At the PBEsol ΔSCF on r²SCAN+rVV10 geometries level, a surface Cu atom (bonded to 9 Cu, and to N of the adsorbate; 0.2 Å above the adsorbate-free surface's top heavy atom; one of 2 alike) beside the adsorbed product of the step SiMe3(NMe2) → SiMe3* + NMe2* on pristine Cu(111) (coverage 1.14 per nm²) (remark: its lab check passed, but had no case like this; the product may have lower forms) shows a core-level Cu 2p3/2 binding energy (from the Fermi level, calibrated to one measured line) of 932.49 eV and a core-level Cu 2p3/2 binding-energy shift (relative to the substrate's own line) of -0.32 eV.